{"compound": "a-HfO2 (6.7 F/nm²)", "system": "C atom (bonded to 3 H and Ga; C-Ga 1.99 Å) of intact adsorbed GaMe3, adsorption density 0.84 nm⁻²", "method": "r2SCAN ΔSCF on r2SCAN+rVV10 geometries", "remark": "not checked against measurements; one small patch, and a learned potential made the glass; the surface is metastable, as it has a lower form", "C 1s XPS chemical shift vs. gas-phase Ga(CH3)3 (C bonded to 3 H and Ga) [eV]": -0.40, "initial-state C 1s CLS vs. C bonded to 3 H and Ga in gas-phase GaMe3 [eV]": 0.88, "screening contribution to the C 1s CLS relative to gas-phase trimethylgallium (C bonded to 3 H and Ga) [eV]": -1.28}
{"compound": "(101) surface of α-cristobalite SiO2 with a single-silanol density of 4.9 nm⁻²", "system": "C atom (in C2H6Al; bonded to 3 H and C) of the adsorbed product of the step O-AlEt2* → O-AlHEt* + CH2=CH2 (earlier: AlEt3 monomer binds at O-H and loses Et as C2H6), adsorption density 0.61 nm⁻²", "method": "PBEsol ΔSCF on r2SCAN+rVV10 geometries", "remark": "not checked against measurements; the product may have lower forms", "C 1s BE shift from gas-phase Et3Al (reference atom: C bonded to 3 H and C) [eV]": -0.71}